Calculated properties

compound & space group & method & result \\
\hline
GaAsO4 & C222_1 & DFT (r2SCAN) & bulk modulus B 19 GPa \\
HgSn9Se18 & R-3m & r2SCAN+rVV10 & average volume per atom 27.1 Å³/atom \\